According to DFT (r2SCAN), Ag3 Y2 (space group I4/mmm) has a majority-minus-minority spin polarisation of the current of 0.00 %, a min. plasma freq. over all directions of 4.06 eV, a maximum plasma frequency over all directions of 4.36 eV, a ρλ figure of merit of 14.3 10⁻¹⁶ Ω m², a ρλ along the best axis of 13.9 10⁻¹⁶ Ω m² and a ρ0λ along the worst transport axis of 15.2 10⁻¹⁶ Ω m².